r2SCAN+rVV10//rev-vdW-DF2 predicts that O2_ad → 2 O_ad on Ru(10-15) (remark: the same calculation in rev-vdW-DF2 missed its lab check; it probably has a faster way to split) has an intrinsic activation energy of the surface step, from the adsorbed reactant of 0.02 eV and an apparent activation barrier, referenced to the gas-phase reactant of -2.77 eV.

PBE0-D3(BJ)//ωB97X-D3(BJ) gives the gas-phase ion-pair formation e⁻ + MoCl2(NMe2) → MoCl2⁻ + NMe2⁺ + e⁻ (remark: not checked against measurements; a ground state's spin is unsure; the ion is taken intact, though it has a lower isomer) a thermochemical threshold at 0 K of 9.63 eV.

r2SCAN meta-GGA gives an O atom (bonded to 2 Ga and 1 Zn; 2.87 Å from the defect) at an O vacancy holding one H (charge +1; as H on metal; the missing O was bonded to 2 In, 1 Ga and 1 Zn; nearest metals Ga at 2.0 Å, In at 2.0 Å, In at 2.5 Å, Zn at 2.8 Å and Zn at 3.5 Å) in amorphous InGaZnO4 of low density (4.75 g/cm³) (remark: not checked against measurements; a learned potential made the glass; without the cell's charged background, about 0.2 eV higher per unit of positive charge; with the core hole its sign may differ) an O 1s binding energy shift in the initial-state approximation, relative to the O mean in the pristine film of 0.63 eV and an O 1s binding energy shift without final-state effects, relative to the same atom in the absence of the defect of 0.06 eV.

harmonic transition-state theory on RPBE//rev-vdW-DF2 gives SiI3CH2CHCH2* → CH2CHCH2* + SiI3* on Si-terminated IrSi(011) (b < a < c) a log10 of the site-normalized backward rate constant in s⁻¹ at unit coverages, 300 °C of -4.8 and a base-10 logarithm of the reactive sticking coefficient at 300 °C of -14.4.